1. cubic Al1 As1 [F4̄3m], substitutional As on the Al site at the As-core 30° Shockley partial, Burgers vector 1/6⟨112⟩, line along ⟨110⟩, glide plane (111), core structure: glide set, with its core atoms paired along the line, one defect per 16.1 Å of line: DFT (r2SCAN) (remark: not checked against measurements) charge transition level ε(0/-2) at the dislocation core, relative to the bulk VBM 1.02 eV, bulk defect level (+2/+1) above E_v 0.39 eV, bulk defect level (+1/0) above E_v 0.87 eV